Calculated properties

cubic intermetallic ScTaAl4 (F-43m) / vdW-DF-cx (remark: without LO-TO splitting) / top zone-centre optical mode: 531 cm-1
rhombohedral Si2Al3 (R-3m), in the Ga2Al3 lattice / DFT (LDA) / calculated VBM–CBM gap: 0.00 eV